First-principles data

tin carbide (SnC) in P63/mmc / SCAN / calculated band gap: 0.00 eV
Ca4BiNbS8 in C2/m / GGA-PBE / shear modulus (Hill average): 17.42 GPa / Young's modulus (Hill average): 46.00 GPa